We ran HSE06 hybrid DFT on the (1 1 0) BeSnSb2 surface (I-42d) (thickness t = 19.2 Å) and found that its E_vac − E_VBM is 4.83 eV.
We ran DFT (PBEsol) on the (11-20) Rb2LiCoCl6 surface (P-3m1) (thickness t = 6.8 Å) and found that its E_vac − E_VBM is 5.69 eV.
When the (1 0 0) KNaMoO2F4 surface (P4/nmm) (thickness t = 9.0 Å) is calculated with BLYP, the E_vac − E_VBM is 6.31 eV.
We ran HSE12s on the (11-20) In2Al2NP3 surface (P3m1) (thickness t = 5.8 Å) and found that its E_vac − E_VBM is 5.91 eV.
We ran r2SCAN+rVV10 on the (1 1 0) CaAg2TeSe4 surface (Imma) (thickness t = 8.5 Å) and found that its E_vac − E_VBM is 4.92 eV.
When the (0 1 0) Cu2V2O7 surface (Fdd2) (thickness t = 15.2 Å) is calculated with r2SCAN meta-GGA (remark: not the ground state), the E_vac − E_VBM is 6.85 eV.
When a freestanding sheet of TiSn2S6 (R-3) (2L) is calculated with r2SCAN+D3(BJ) (remark: doubtful: the cells may differ in a second way, such as a distortion that only some of them made, so their differences needn't come from the stated change), the E_vac − E_VBM is 7.09 eV.
When the (010) surface of Cd2ZnS2Te (Imm2) (8.4 Å film) is calculated with SG4, the E_vac − E_VBM is 5.02 eV.
When a (11-20) film of MgZn2P2 (about 8 Å thick (on the ordered crystal's own axes), with Be for the outermost Zn) is calculated with r2SCAN meta-GGA, the E_vac − E_VBM is 5.13 eV.
When the (1 0 0) Cd5Se3Te2 surface (I-4m2) (thickness t = 6.6 Å) is calculated with DFT-LDA, the E_vac − E_VBM is 5.50 eV.
When the (0 0 1) Ca3TaN3 surface (Cmcm) (thickness t = 10.2 Å) is calculated with HISS, the E_vac − E_VBM is 3.43 eV.
We ran r2SCAN meta-GGA on the (11-20) BaCaAu2As2 surface (P-3m1) (thickness t = 8.9 Å) and found that its E_vac − E_VBM is 3.35 eV.
When the (0 1 0) NaAuI3 surface (C2/m) (thickness t = 8.1 Å) is calculated with DFT (PBEsol), the E_vac − E_VBM is 6.27 eV.
We ran rVV10 on a freestanding sheet of TiSnPt2Se8 (Cm) (1-layer) and found that its E_vac − E_VBM is 5.42 eV.
We ran rSCAN on a freestanding sheet of Y2CI2 (R-3m) (2L) and found that its E_vac − E_VBM is 5.36 eV.
We ran rVV10 on a freestanding sheet of Sb2SSeTe (C2/m) (1-layer) and found that its E_vac − E_VBM is 5.33 eV.
When a sheet of ZnIn2S4 is calculated with N12 (remark: doubtful), the E_vac − E_VBM is 4.08 eV.
When the (0 1 0) Ag2CdSiS3Se surface (Cm) (thickness t = 11.7 Å) is calculated with DFT (PBEsol), the E_vac − E_VBM is 5.93 eV.
When the (0 1 0) CsInBr3 surface (P-1) (thickness t = 7.5 Å) is calculated with DFT (PBEsol), the E_vac − E_VBM is 5.70 eV.
When a freestanding sheet of ZrPtSe4 (C2/m) (2L) is calculated with rVV10, the E_vac − E_VBM is 5.43 eV.
When the (0 1 0) ScIn2N3 surface (Immm) (thickness t = 4.6 Å) is calculated with HSE06 hybrid DFT, the E_vac − E_VBM is 4.56 eV.
We ran r2SCAN+rVV10+SOC on the (11-20) Pb2STe surface (R3m) (thickness t = 10.6 Å) and found that its E_vac − E_VBM is 4.77 eV.
We ran AM05 on the (0 1 0) Ca2PbSnO6 surface (P21/c) (thickness t = 8.7 Å) and found that its E_vac − E_VBM is 5.95 eV.
We ran WC on the (001) surface of Al2GeO5 (Cmcm) (14.2 Å film) and found that its E_vac − E_VBM is 7.98 eV.